Simulation summary

compound, case, theory, r(Si–H) within the adsorbate [Å], r(Si–Cl) within the adsorbate [Å]
SiH3Cl adsorbed on Si-terminated PtSi(011) (axes b < a < c) precovered with 3.8 CH2CHCH2 per nm², 1.58 nm² cell, rev-vdW-DF2, 1.49, 2.08